SCAN+rVV10 run on K2Ti2O5 in C2/m finished: median optical excitation energy = 7.878 eV
r²SCAN run on ordered In0.4Ga0.6As in Imm2 finished: calculated direct band gap = 0.383 eV [experimental value: In0.4Ga0.6As (alloy, F-43m): band gap = 0.9 eV (polycrystal, direct, n-type, extrapolated to 0 K, optical absorption)]